Simulation summary

AlB₂GaP₄ (Amm2), -1% (001) biaxial strain
functional: HSE06
computed Eg (direct): 1.432 eV
energy difference ΔE with respect to the unstrained lattice: 2.308 meV atom⁻¹
mean in-plane stress σ∥ (positive = tensile): -2.385 GPa

Tl2In3P3S3 (Pm)
functional: PBEsol
volume per atom: 26.9 A^3/atom

AsBa₂LuO₆ (Fm3̄m)
functional: r²SCAN
remark: doubtful
mh* (harmonic average over directions): 1.688 m_e

Rb₂SSb₂SeTe₂ (P1)
functional: MS-B86bl
ΔHf: -0.61 eV/atom

AsI₄Sb₃Te₄ (Cm)
functional: LDA
remark: doubtful
CBM effective mass: 0.20 m_e

wurtzite CdSe (P63mc), at 6 GPa
functional: PBEsol
lowest zone-centre optic mode frequency (negative when imaginary): 18.63 cm^-1

Ba2FeAuN (P4/mmm)
functional: SevenNet-0 (machine-learned potential)
volume per atom: 25.1 A^3/atom

Al₂GaN₃ (P3m1), -1% (0001) biaxial strain
functional: r²SCAN
lowest zone-centre optic mode frequency (negative when imaginary): 149.5 cm^-1
isotropic average of the lattice thermal conductivity tensor at 300 K: 154.2 W m-1 K-1
in-plane (⊥ c) lattice thermal conductivity at 300 K: 186.0 W m-1 K-1
lattice thermal conductivity κL along c at 300 K: 90.73 W m-1 K-1
mean κ_lat of the monoisotopic crystal at T = 300 K: 163.8 W m-1 K-1